First-principles data

Crystal; Space group; System; Theory; Lowest Γ-point phonon frequency excluding acoustic modes (imaginary reported as negative) [cm^-1]
NiZn8; I4/mmm; on the lattice of NiAg8; DFT-PBEsol; 33.68